Compound, Space group, System, Theory, Result
BaCo2Ga2, I4/mmm, -, PET-OMat-S (machine-learned potential), shear modulus (Hill average) 27.58 GPa; Young's modulus (Hill average) 68.73 GPa; elastic constant C11 113.0 GPa; elastic constant C12 33.13 GPa; elastic constant C13 24.31 GPa; elastic constant C33 50.35 GPa
NbRuIrCu, Pmmm, +1.2% biaxial strain in the (001) plane, rMGGAC, density of states within about 0.2 eV of the Fermi level 0.885 states/eV per atom; mean Fermi velocity 2.948 10⁵ m/s
CdHg4Se5, I-4, -, PET-OMAD-S (machine-learned potential), shear modulus (Hill average) 13.97 GPa; Young's modulus (Hill average) 38.33 GPa; elastic constant C11 64.84 GPa; elastic constant C12 39.97 GPa; elastic constant C13 45.10 GPa; elastic constant C33 59.51 GPa
VCoNiSi3, R3m, -, MN15, onset of strong absorption (10 per μm) 2.878 eV; reflectance at 589 nm 41.27 %; refractive index at 589 nm 4.593; extinction coefficient at 589 nm 0.000; refractive index at 193 nm 2.436; extinction coefficient at 193 nm 2.989